{"compound": "Zr-doped SnO2 (P42/mnm, 3.12% of Sn sites substituted, 8.6×10²⁰ cm⁻³)", "system": "non-SOC calculation, ordered array of neutral impurities, host at its undoped r2SCAN lattice constants", "method": "TASK on r²SCAN geometries", "remark": "not checked against measurements", "dopant scattering strength for electrons 1.28 eV from the band edge at scattering vector 0.66 Å⁻¹, as rms matrix element times cell volume [eV Å³]": 76}
{"compound": "the reaction MoO(OH)Br2* → MoO2Br2* + H* on Si-terminated Mo3Si(110)", "method": "harmonic transition-state theory on optB88-vdW//rev-vdW-DF2", "remark": "the same calculation in rev-vdW-DF2 missed its lab check on barriers", "200 °C forward rate constant, log10(k/s⁻¹)": 1.7, "300 °C forward rate constant, log10(k/s⁻¹)": 3.8, "400 °C forward rate constant, log10(k/s⁻¹)": 5.2, "base-10 logarithm of the per-site reverse rate constant in s⁻¹ at 300 °C and unit coverages": 2.9}
{"compound": "InGaZnO4", "space_group": "P2/m", "system": "Si on Ga's site next to a vacancy of Ga, with its cations ordered, in its lowest form at each charge", "method": "HSE06 hybrid DFT", "remark": "not checked against measurements", "ΔE_form at ε_vol = -1.5% (hydrostatic), q = -2, EF at VBM [meV]": 8, "ΔE_form at ε_vol = +1.5% (hydrostatic), q = -2, EF at VBM [meV]": -41, "ΔE_form (-2% biaxial strain, (001) plane, q = -2, EF at VBM) [meV]": 172, "ΔE_form (+2% biaxial strain, (001) plane, q = -2, EF at VBM) [meV]": -359, "change in defect formation energy at -1% strain under uniaxial stress along [100], charge state -2, Fermi level at the VBM [meV]": -12, "change in defect formation energy at +1% strain under uniaxial stress along [100], charge state -2, Fermi level at the VBM [meV]": 1}
{"compound": "Ni5Al3", "space_group": "#65", "system": "V_Ni-V_Al divacancy, cell chosen so that a < b", "method": "DFT (PBEsol)", "remark": "not checked against measurements", "complex binding energy for Al vacancy and Ni vacancy (positive if bound) [eV]": -0.01}
{"compound": "Ge–O bond cleavage in GeF3-OGe(OH)3 (a cluster model of GeO2) by F⁻ in aqueous solution", "system": "3 extra explicit H2O, [etchant] = 1 M, associative pathway", "method": "ωB97M-V/C-PCM//B3LYP-D4", "remark": "this method missed its lab check; no saddle was found, so a constrained structure stands in for it; in ωB97M-V/SMD it lies below a neighboring minimum, so is no barrier from that side", "first transition-state free energy referenced to the reactants at infinite separation (germanium–fluorine bond formation, 25 °C) [kJ mol⁻¹]": 4.4}
{"compound": "an O vacancy near the interface of amorphous SiO2 on amorphous InGaZnO4 (model 2)", "system": "6.6 Å into the amorphous InGaZnO4 from interface 1, total charge 0, reaction: the O vacancy + H2 → 2 H on its cations", "method": "r2SCAN meta-GGA", "remark": "one path at one site in one model; not checked against measurements", "ΔE‡ (forward) [eV]": 1.13, "barrier height for the reverse reaction [eV]": 1.83, "reaction energy (negative = exothermic) [eV]": -0.70}
{"compound": "fcc Rh", "system": "Ni_Rh-V_Rh associate, in the energetically most favorable arrangement on its migration route", "method": "RPBE", "local magnetic moment on the solute atom [μB]": 0.0, "change in total magnetic moment due to the defect [μB]": 0.0}
{"compound": "a-Al2O3-coated SnO(001)", "system": "Al atom (bonded to 4 O at 1.75 to 1.88 Å and 1 Sn at 2.97 Å; 0.8 Å into the amorphous Al2O3 from the interface) in a stack", "method": "PBEsol ΔSCF on HSE06+D3(BJ) geometries", "remark": "atoms' shifts narrowly missed their lab check; one small model of the interface; the frozen core made Al's shifts 12% off in test molecules", "Al 2p CLS vs. mean BE inside a-Al2O3 [eV]": -0.82, "Al 2p XPS shift (initial-state part, referenced to the average peak position inside the amorphous Al2O3 film) [eV]": -0.21, "total minus initial-state Al 2p core-level shift (both relative to the mean line inside the amorphous Al2O3) [eV]": -0.61}